Within ωB97X-D3(BJ), the pre-reaction complex of the gas-phase ligand exchange ZrH₃Cl + SiH₄ → ZrH₄ + SiH₃Cl (singlet) is found to have an entropy at 298 K and 1 bar relative to the separated reactants of -126.8 J/(mol K), a Zr-Si distance (additional bond between the two reactants) of 2.82 Å, a Zr-Si Mayer bond order (additional bond between the two reactants) of 0.42, a Zr-H distance (additional bond between the two reactants) of 2.24 Å, a Zr-H Mayer bond order (additional bond between the two reactants) of 0.14 and a total Hirshfeld charge on the first reactant's atoms of -0.18 e.

an intermediate of the gas-phase ligand exchange Rh(MeCp)(chd) + AlCl3 → Rh(chd)Cl + Al(MeCp)Cl2 (singlet, with both the old and the new bonds; chd: 1,3-cyclohexadiene) was studied in ωB97X-D3(BJ), where its entropy at 298 K and 1 bar relative to the separated reactants equals -181.9 J/(mol K), its Rh-Cl distance (additional bond between the two reactants) equals 2.58 Å, its Rh-Cl Mayer bond order (additional bond between the two reactants) equals 0.37 and its total Hirshfeld charge on the first reactant's atoms equals 0.22 e.

Within ωB97X-D3(BJ), the reactant complex of the gas-phase protolysis MoCp2Cl2 + CH3OH → Mo(CH3O)Cp2Cl + HCl (singlet) is found to have an entropy at 298 K and 1 bar relative to the separated reactants of -154.0 J/(mol K) and a total Hirshfeld charge on the first reactant's atoms of 0.06 e.

Within ωB97X-D3(BJ), the product complex of the gas-phase ligand exchange In(CH3)3 + TiCl4 → In(CH3)2Cl + Ti(CH3)Cl3 (singlet) is found to have an entropy at 298 K and 1 bar relative to the separated reactants of -164.5 J/(mol K), a In-Cl distance (additional bond between the two reactants) of 2.58 Å, a In-Cl Mayer bond order (additional bond between the two reactants) of 0.41 and a total Hirshfeld charge on the first reactant's atoms of 0.22 e.

Within ωB97X-D3(BJ), the product complex of the gas-phase ligand exchange V(N(CH3)2)4 + AlH3 → VH(N(CH3)2)3 + AlH2(N(CH3)2) (doublet) is found to have an entropy at 298 K and 1 bar relative to the separated reactants of -174.6 J/(mol K), a N-Al distance (additional bond between the two reactants) of 1.91 Å, a N-Al Mayer bond order (additional bond between the two reactants) of 0.67, a total Hirshfeld charge on the first reactant's atoms of 0.17 e and a net spin population on the first reactant's atoms of 1.01.

Within ωB97X-D3(BJ), the product complex of the gas-phase reaction Ru(C2H5)Cp(CO)2 + SiH(OSiH3)3 → RuH(C2H5)(CO)2 + Si(OSiH3)3(cyclo[CHCHCHCHCH]) (singlet; second reactant: a molecular model of a hydride; surface modeled: silica) is found to have an entropy at 298 K and 1 bar relative to the separated reactants of -214.9 J/(mol K), a Ru-O distance (additional bond between the two reactants) of 2.22 Å, a Ru-O Mayer bond order (additional bond between the two reactants) of 0.15 and a total Hirshfeld charge on the first reactant's atoms of -0.04 e.

Within ωB97X-D3(BJ), the product complex of the gas-phase silylation Mo(CH2CHCH2)Cp(CO)2 + SiHCl3 → Mo(SiCl3)Cp(CO)2 + CH3CHCH2 (singlet) is found to have an entropy at 298 K and 1 bar relative to the separated reactants of -182.0 J/(mol K), a C-Si distance (shorter additional bond between the two reactants) of 2.56 Å, a C-Si Mayer bond order (shorter additional bond between the two reactants) of 0.17, a C-Si distance (longer additional bond between the two reactants) of 2.64 Å, a C-Si Mayer bond order (longer additional bond between the two reactants) of 0.13 and a total Hirshfeld charge on the first reactant's atoms of 0.19 e.

Within ωB97X-D3(BJ), the product complex of the gas-phase ligand exchange Al(CH3)2Cl + BCl3 → Al(CH3)Cl2 + BCl2CH3 (singlet) is found to have an entropy at 298 K and 1 bar relative to the separated reactants of -180.1 J/(mol K), a Al-Cl distance (additional bond between the two reactants) of 2.26 Å, a Al-Cl Mayer bond order (additional bond between the two reactants) of 0.69 and a total Hirshfeld charge on the first reactant's atoms of 0.00 e.

Within ωB97X-D3(BJ), the reactant complex of the gas-phase ligand exchange ScBr3 + SiH(CH3)3 → ScHBr2 + SiBr(CH3)3 (singlet) is found to have an entropy at 298 K and 1 bar relative to the separated reactants of -144.5 J/(mol K), a Sc-Si distance (additional bond between the two reactants) of 3.26 Å, a Sc-Si Mayer bond order (additional bond between the two reactants) of 0.18 and a total Hirshfeld charge on the first reactant's atoms of -0.23 e.

the product adduct in the gas-phase ligand-exchange reaction of WOCl₄ with Ga(CH₃)₃ to give WO(CH₃)Cl₃ and Ga(CH₃)₂Cl (singlet) was studied in ωB97X-D3(BJ), where its entropy at 298 K and 1 bar relative to the separated reactants equals -173.5 J/(mol K), its Cl-Ga distance (additional bond between the two reactants) equals 2.41 Å, its Cl-Ga Mayer bond order (additional bond between the two reactants) equals 0.43 and its total Hirshfeld charge on the first reactant's atoms equals -0.06 e.

the pre-reaction complex of the gas-phase ligand exchange Sc(CH₃)₂Cl + Al(CH₃)₃ → Sc(CH₃)₃ + Al(CH₃)₂Cl (singlet) was studied in ωB97X-D3(BJ), where its entropy at 298 K and 1 bar relative to the separated reactants equals -212.8 J/(mol K), its Sc-Al distance (additional bond between the two reactants) equals 2.79 Å, its Sc-Al Mayer bond order (additional bond between the two reactants) equals 0.17, its C-Al distance (additional bond between the two reactants) equals 2.11 Å, its C-Al Mayer bond order (additional bond between the two reactants) equals 0.58 and its total Hirshfeld charge on the first reactant's atoms equals 0.00 e.

Within ωB97X-D3(BJ), the reactant-complex minimum on the gas-phase potential energy surface for the oxidative addition RhH(PF₃)₃ + NH₃ → RhH₂(NH₂)(PF₃)₃ (singlet) is found to have an entropy at 298 K and 1 bar relative to the separated reactants of -156.1 J/(mol K) and a total Hirshfeld charge on the first reactant's atoms of -0.22 e.

Within ωB97X-D3(BJ), the product complex of the gas-phase protolysis RuCp2 + CH3CH2OH → Ru(CH3CH2O)Cp + CpH (singlet) is found to have an entropy at 298 K and 1 bar relative to the separated reactants of -161.5 J/(mol K) and a total Hirshfeld charge on the first reactant's atoms of 0.29 e.

Within ωB97X-D3(BJ), the reactant complex of the gas-phase reaction Hf(N(CH3)2)4 + C6H5OH → Hf(OC6H5)(N(CH3)2)3 + HN(CH3)2 (singlet; second reactant: a molecular model of a phenolic hydroxyl; surface modeled: an oxidised carbon mask, or a resist) is found to have an entropy at 298 K and 1 bar relative to the separated reactants of -189.0 J/(mol K) and a total Hirshfeld charge on the first reactant's atoms of 0.06 e.

Within ωB97X-D3(BJ), the reactant complex for gas-phase abstraction from IrH(PF₃)₄ by atomic chlorine to give Ir(PF₃)₄ and HCl (doublet) is found to have an entropy at 298 K and 1 bar relative to the separated reactants of -122.8 J/(mol K), a Ir-Cl distance (additional bond between the two reactants) of 2.80 Å, a Ir-Cl Mayer bond order (additional bond between the two reactants) of 0.40, a P-Cl distance (additional bond between the two reactants) of 3.09 Å, a P-Cl Mayer bond order (additional bond between the two reactants) of 0.12 and a total Hirshfeld charge on the first reactant's atoms of 0.32 e.

Within ωB97X-D3(BJ), the pre-abstraction complex for CoH(PF₃)₄ + CH₃ → Co(PF₃)₄ + CH₄ (gas phase) (doublet) is found to have an entropy at 298 K and 1 bar relative to the separated reactants of -104.1 J/(mol K), a total Hirshfeld charge on the first reactant's atoms of 0.00 e and a net spin population on the first reactant's atoms of 0.05.

the reactant complex of the gas-phase abstraction Sc(Me-amd)3 + OH → Sc(CH3NC(CH2)NCH3)(Me-amd)2 + H2O (doublet; Me-amd: N,N'-dimethylacetamidinate) was studied in ωB97X-D3(BJ), where its entropy at 298 K and 1 bar relative to the separated reactants equals -137.9 J/(mol K), its Sc-O distance (additional bond between the two reactants) equals 1.98 Å, its Sc-O Mayer bond order (additional bond between the two reactants) equals 1.07, its total Hirshfeld charge on the first reactant's atoms equals 0.34 e and its net spin population on the first reactant's atoms equals 0.97.

a gas-phase ligand-exchange intermediate (reactants ScBr₃ + Al(C₂H₅)₃, products Sc(C₂H₅)Br₂ + Al(C₂H₅)₂Br) (singlet, with both the old and the new bonds) was studied in ωB97X-D3(BJ), where its entropy at 298 K and 1 bar relative to the separated reactants equals -191.3 J/(mol K), its Sc-C distance (additional bond between the two reactants) equals 2.59 Å, its Sc-C Mayer bond order (additional bond between the two reactants) equals 0.20, its Sc-H distance (additional bond between the two reactants) equals 2.20 Å, its Sc-H Mayer bond order (additional bond between the two reactants) equals 0.13 and its total Hirshfeld charge on the first reactant's atoms equals -0.12 e.

Within ωB97X-D3(BJ), an intermediate of the gas-phase ligand exchange Pt(CH3)2(cod) + SiH(CH3)3 → PtH(CH3)(cod) + Si(CH3)4 (singlet, whose only reacting bonds are the old Pt-C and the new Pt-H; cod: 1,5-cyclooctadiene) is found to have an entropy at 298 K and 1 bar relative to the separated reactants of -191.4 J/(mol K), a Pt-Si distance (additional bond between the two reactants) of 2.32 Å, a Pt-Si Mayer bond order (additional bond between the two reactants) of 0.85 and a total Hirshfeld charge on the first reactant's atoms of 0.11 e.

the product complex of the gas-phase ligand exchange TaCl5 + In(CH3)3 → Ta(CH3)Cl4 + In(CH3)2Cl (singlet) was studied in ωB97X-D3(BJ), where its entropy at 298 K and 1 bar relative to the separated reactants equals -164.9 J/(mol K), its Cl-In distance (additional bond between the two reactants) equals 2.59 Å, its Cl-In Mayer bond order (additional bond between the two reactants) equals 0.39 and its total Hirshfeld charge on the first reactant's atoms equals -0.14 e.

Within ωB97X-D3(BJ), the product adduct in the gas-phase ligand-exchange reaction of MoOCl₄ with Ga(CH₃)₃ to give MoO(CH₃)Cl₃ and Ga(CH₃)₂Cl (singlet) is found to have an entropy at 298 K and 1 bar relative to the separated reactants of -175.3 J/(mol K), a Cl-Ga distance (additional bond between the two reactants) of 2.40 Å, a Cl-Ga Mayer bond order (additional bond between the two reactants) of 0.45 and a total Hirshfeld charge on the first reactant's atoms of -0.07 e.

Within ωB97X-D3(BJ), the product adduct in the gas-phase ligand-exchange reaction of WH(CH₃)₅ with BH₃ to give WH₂(CH₃)₄ and BH₂CH₃ (singlet) is found to have an entropy at 298 K and 1 bar relative to the separated reactants of -156.7 J/(mol K), a W-B distance (additional bond between the two reactants) of 2.20 Å, a W-B Mayer bond order (additional bond between the two reactants) of 0.67, a W-H distance (shorter additional bond between the two reactants) of 2.00 Å, a W-H Mayer bond order (shorter additional bond between the two reactants) of 0.29 and a W-H distance (longer additional bond between the two reactants) of 2.04 Å.

Within ωB97X-D3(BJ), the product complex of the gas-phase ligand exchange RuF5 + Al(CH3)2Cl → RuClF4 + Al(CH3)2F (quartet) is found to have an entropy at 298 K and 1 bar relative to the separated reactants of -160.4 J/(mol K), a F-Al distance (additional bond between the two reactants) of 1.71 Å, a F-Al Mayer bond order (additional bond between the two reactants) of 0.83, a total Hirshfeld charge on the first reactant's atoms of -0.55 e and a net spin population on the first reactant's atoms of 1.95.

Within ωB97X-D3(BJ), the product-complex minimum on the gas-phase potential energy surface for the protolysis NiCl₂ + HBr → NiBrCl + HCl (triplet) is found to have an entropy at 298 K and 1 bar relative to the separated reactants of -104.4 J/(mol K), a total Hirshfeld charge on the first reactant's atoms of 0.11 e and a net spin population on the first reactant's atoms of 1.88.

Within ωB97X-D3(BJ), the reactant complex of the gas-phase reaction HfCp2Cl2 + SiH(OSiH3)3 → HfHCpCl2 + Si(OSiH3)3(cyclo[CHCHCHCHCH]) (singlet; second reactant: a molecular model of a hydride; surface modeled: silica) is found to have an entropy at 298 K and 1 bar relative to the separated reactants of -183.9 J/(mol K) and a total Hirshfeld charge on the first reactant's atoms of 0.12 e.

the reactant complex (RC) for TiI₄ + CH₃C(O)OH → Ti(CH₃C(O)O)I3 + HI (protolysis, gas phase) (singlet) was studied in ωB97X-D3(BJ), where its entropy at 298 K and 1 bar relative to the separated reactants equals -142.0 J/(mol K) and its total Hirshfeld charge on the first reactant's atoms equals -0.21 e.

Within ωB97X-D3(BJ), the reactant complex of the gas-phase oxidative addition Ru(CH3)Cp(CO) + CH3OH → RuH(CH3O)(CH3)Cp(CO) (singlet) is found to have an entropy at 298 K and 1 bar relative to the separated reactants of -169.1 J/(mol K) and a total Hirshfeld charge on the first reactant's atoms of -0.17 e.

the reactant complex of the gas-phase protolysis In(CH3)3 + HN(CH3)2 → In(N(CH3)2)(CH3)2 + CH4 (singlet) was studied in ωB97X-D3(BJ), where its entropy at 298 K and 1 bar relative to the separated reactants equals -170.3 J/(mol K) and its total Hirshfeld charge on the first reactant's atoms equals -0.25 e.

Within ωB97X-D3(BJ), the reactant adduct in the vapor-phase protolysis step VCl₄ + N₂H₄ → V(NH₂NH)Cl₃ + HCl (doublet) is found to have an entropy at 298 K and 1 bar relative to the separated reactants of -150.2 J/(mol K), a total Hirshfeld charge on the first reactant's atoms of -0.25 e and a net spin population on the first reactant's atoms of 1.00.

Within ωB97X-D3(BJ), the product complex of the gas-phase ligand exchange TaF5 + Ga(CH3)3 → Ta(CH3)F4 + Ga(CH3)2F (singlet) is found to have an entropy at 298 K and 1 bar relative to the separated reactants of -166.3 J/(mol K), a F-Ga distance (additional bond between the two reactants) of 2.00 Å, a F-Ga Mayer bond order (additional bond between the two reactants) of 0.37 and a total Hirshfeld charge on the first reactant's atoms of -0.20 e.

Within ωB97X-D3(BJ), an intermediate of the gas-phase ligand exchange NbI5 + Al(C2H5)3 → Nb(C2H5)I4 + Al(C2H5)2I (singlet, with both the old and the new bonds) is found to have an entropy at 298 K and 1 bar relative to the separated reactants of -216.5 J/(mol K), a Nb-H distance (additional bond between the two reactants) of 2.15 Å, a Nb-H Mayer bond order (additional bond between the two reactants) of 0.17 and a total Hirshfeld charge on the first reactant's atoms of 0.15 e.

Within ωB97X-D3(BJ), the reactant-complex minimum on the gas-phase potential energy surface for the oxidative addition Ru(CH₂CHCH₂)₂ + CH₃CH₂I → Ru(CH₂CHCH₂)₂(C₂H₅)I (singlet) is found to have an entropy at 298 K and 1 bar relative to the separated reactants of -170.4 J/(mol K) and a total Hirshfeld charge on the first reactant's atoms of -0.18 e.